cubic Ag1 Ir1 Y4 (F-43m, #216) was studied in r²SCAN, where its interstitial electron count per f.u. equals 0.20.
Within r²SCAN, Sc12Fe6Sn (Im-3) is found to have an interstitial electron count per f.u. of 0.38.